Simulation summary

ordered In₀.₂₅Ga₀.₂₅Al₀.₅Sb (No. 8)
functional: DFT (LDA)
calculated E_g^dir: 0.213 eV

MoSe₂ (molybdenum(IV) selenide), freestanding sheet, +2% uniaxial strain in its plane, at right angles to a shortest lattice vector
functional: hybrid DFT (HSE06)
E_vac − E_VBM: 5.74 eV

Li₆BiAs (No. 123)
functional: DFT (r2SCAN)
θ_D^el: 340.9 K

CrMn₂GaN (No. 25)
functional: PW91
remark: doubtful
N(E) within ~0.4 eV of E_F: 0.938 states/eV per atom
spin polarization near the Fermi level: 0.53 %
maximum atom-resolved spin moment: 1.172 μ_B

TiSiC₂ (No. 186)
functional: DFT (PBE)
effective mass of electrons: 0.71 mₑ

YHf₂Zr (No. 187), at 0.5 GPa
functional: PET-MAD-S 1.6 (machine-learned potential)
V/N: 24.5 Å³ per atom

LaYAl2O6 (I-42m), +3% biaxial strain in the (100) plane, other dimensions held
functional: PBE0@PBE
calculated E_g: 5.97 eV

NaSbF₆ (sodium hexafluoroantimonate(V)) (No. 225)
functional: r2SCANh
calculated E_g: 6.96 eV

zinc-blende InP (F-43m)
functional: hybrid DFT (HSE06)
calculated E_g: 1.65 eV
experiment: band gap 1.34 eV (zincblende, 300 K, direct)

ScH₂F (No. 123)
functional: PET-MAD-S 1.6 (machine-learned potential)
bulk modulus B_0: 57 GPa

TiCrSe₂ (No. 164)
functional: PET-OMat-S (machine-learned potential)
lowest Γ-point phonon frequency excluding acoustic modes (imaginary reported as negative): 158.8 1/cm

rocksalt tungsten mononitride
functional: WC
remark: doubtful: it includes the strain energy of another functional's geometry
relative energy vs. the wurtzite polymorph: 325.0 meV atom⁻¹